Compound  Space group  System  Method  Result
BiInVF6  P3  -  PBEsol  elastic stiffness coefficient c44 9.73 GPa; maximum local spin moment 2.209 μB; Poisson's ratio from the Hill-averaged bulk and shear moduli 0.279; longitudinal wave speed cL in a polycrystal 2.258 km s⁻¹; shear sound speed (polycrystalline) 1.250 km s⁻¹; ΘD (elastic) 161.8 K
IrCs2ClBr5  I4mm  -  PET-OMat-S (machine-learned potential)  frequency of the lowest Γ-point optical mode (negative values denote imaginary frequencies) 31.39 cm^-1
Au2AgKSe2  C2/m  -  r2SCAN+D3(BJ)-ATM  hole eff. mass (directional harmonic avg.) 0.451 m_e
B5P3AsSb  R3m  -  r2SCAN  hole eff. mass (directional harmonic avg.) 0.318 m_e
MgZn4Se2Te3  R3m  +2% uniaxial strain along [1-100], other dimensions held  r2SCAN  energy difference ΔE with respect to the unstrained lattice 2.824 meV atom⁻¹; applied uniaxial stress (σ > 0 for tension) 1.639 GPa
Ba2SrBr5Cl  Cm  -  PET-OMAD-S (machine-learned potential)  heat of formation -2.4 eV atom⁻¹
TaMoIr10  C2/m  -  HSE06  average DOS within approximately ±0.4 eV of the Fermi level 0.464 states/eV per atom
CaAg4Sb2  R-3m  -  HSE06  heat of formation -0.4 eV atom⁻¹